Simulation summary

wurtzite zinc(II) oxide (space group P6_3mc, hexagonal), Cu_Zn–S_O center, charge 0, spin 1/2, about Cs symmetry, nucleus: O with 3 Zn at 1.94 Å and 1 Cu at 2.12 Å, 2.12 Å from the atom with the most spin by DD-PBE0 on HSE06 geometries -> ¹⁷O quadrupolar coupling constant C_Q 1.89 MHz, atomic spin population (Voronoi partitioning) 0.004 electrons
MFM capacitor at V = 0 (film: Pca21 Hf0.5Zr0.5O2 (001), both electrodes: W (110)), 8 cation planes thick, ordered alloy, bcc W strained to fit the film, abrupt single-domain model, polarization counted from cubic fluorite, with 1/2 O added and 1/2 H added for each outermost cation at its top interface by LDA on r2SCAN+rVV10 geometries (remark: not checked against measurements; such voltages were far off in lab checks, mostly with the wrong sign) -> V_built-in (top-electrode minus bottom-electrode electron barrier, zero electric displacement) -0.09 V
clean (-111) face of HfO2 in the monoclinic phase, N atom (bonded to 2 C and Sn, and to Hf of the surface; one of 2 alike) of intact adsorbed Sn(NMe2)4, coverage 0.76 per nm² by HSE06 ΔSCF on r2SCAN+rVV10 geometries (remark: not checked against measurements) -> N 1s CLS w.r.t. N coordinated to 2 C and 1 Sn in a free Sn(NMe2)4 molecule -0.20 eV
Co(CH2CHCH2)(CO)3 + SiCl4 → CoCl(CO)3 + SiCl3CH2CHCH2 TS (ligand exchange, gas phase), triplet path, step 1 of 2 by ωB97X-D3(BJ) -> Co-C bond length (bond that breaks during the reaction) 2.10 angstrom, Mayer bond order of the reaction's scissile Co–C bond 0.80, Si-Cl bond length (bond that breaks during the reaction) 2.06 angstrom, Mayer bond order of the reaction's scissile Si–Cl bond 1.09, r_Co–Cl (bond formed during the reaction) 2.92 angstrom, cobalt-chlorine bond order from Mayer analysis for the bond that the reaction forms 0.14
free-standing fluorite (Fm-3m) CeO2(111) slab with 6 cation layers, 1×2 cell, bare, doped with 2 Gd for Ce and 1 O vacancy per 102 Å² cell, dopants in the outermost cation layer by r2SCAN on r2SCAN+rVV10 geometries (remark: the same calculation in r2SCAN+rVV10 missed its lab check) -> dopant segregation energy relative to the middle of the slab (negative = favorable) -0.044 eV per Gd
metal-ferroelectric-metal stack of (001)-oriented P4mm PbZr0.5Ti0.5O3 and Pd(001) electrodes at zero bias, 17 cation planes thick, ending in (Zr,Ti)O2, ordered alloy, fcc Pd strained to fit the film, abrupt single-domain model by r2SCAN+rVV10 (remark: not checked against measurements) -> film-center-to-bulk ratio of out-of-plane polarization 91 %
HCHO* → CH2* + O* on acac-precovered Mo(110) (2.3 acac/nm²), 1.75 nm² cell, acac: acetylacetonate by harmonic transition-state theory on r2SCAN+rVV10//rev-vdW-DF2 (remark: the same calculation in rev-vdW-DF2 missed its lab check on clean surfaces' barriers; the layer has a lower arrangement that the search missed; any barrier to entering the layer is left out) -> log10 of the reactive sticking probability at 300 °C, assuming no blocking by the layer 0.0
breakdown of SiH2(CH3)2 already adsorbed on nickel (111) into SiH2CH3* and CH3* by r2SCAN+rVV10//rev-vdW-DF2 (remark: not checked against measurements) -> energy of reaction with all species adsorbed separately -1.70 eV